Calculations on a (110)-oriented Ba3Pd2Zn4 surface (space group C2/m) (8.3 Å thick layer) with HSE06 hybrid DFT yield a density of states within about 0.2 eV of the Fermi level of 0.518 states/eV per atom.

Calculations on a (010)-oriented Ti4W surface (space group P21/m) (4.6 Å thick layer) with GGA-PBEsol yield a density of states within about 0.2 eV of the Fermi level of 1.837 states/eV per atom.